Compound & Case & Functional & Remark & Result \\
\hline
Pd_5/β-Si$_{3}$N$_{4}$(10-10), NH$_{2}$ density 4.5 nm⁻², NH density 4.5 nm⁻² & most stable configuration found, no reaction with the surface & rev-vdW-DF2 & the same calculation in r2SCAN+rVV10 missed its lab check & ΔE per atom relative to bulk metal 1.51 eV; average energy per atom needed to remove all atoms of the cluster from the surface to vacuum as free atoms 2.51 eV; E_3 + E_2 − E$_{N}$ (adsorbed clusters, N the total number of atoms) 2.21 eV \\
adsorbed Fe cluster of size n = 3 on an isolated MoS$_{2}$ monolayer with a 1/16 fraction of S vacancies in its top S plane & most stable configuration found, no reaction with the surface & r2SCAN+rVV10 & this method missed its lab check; rests on an intact structure that is metastable against reacting with the surface & ΔE per atom relative to bulk metal 1.54 eV; average energy per atom needed to remove all atoms of the cluster from the surface to vacuum as free atoms 3.35 eV \\
Ir_3 on Cl-terminated Si(100)-(2×1), one Cl per dimer atom & lowest-energy configuration found, surface reaction allowed & rev-vdW-DF2 & the same calculation in r2SCAN+rVV10 missed its lab check; may include a change of the surface itself; an atom lies within the surface; the lowest form lies wholly beneath the top layer; it reacts with the surface, and a lower structure may well be missing & ΔE per atom relative to bulk metal 0.79 eV \\
supported Ni2 cluster on low-cristobalite SiO$_{2}$(101) covered with OSiMe3 at 2.4 groups/nm² and OH at 2.4 groups/nm² & most stable configuration found, no reaction with the surface & r2SCAN+rVV10 & this method missed its lab check; an atom lies within the surface; rests on an intact structure that is metastable against reacting with the surface & ΔE per atom relative to bulk metal 2.97 eV; average energy per atom needed to remove all atoms of the cluster from the surface to vacuum as free atoms 1.88 eV \\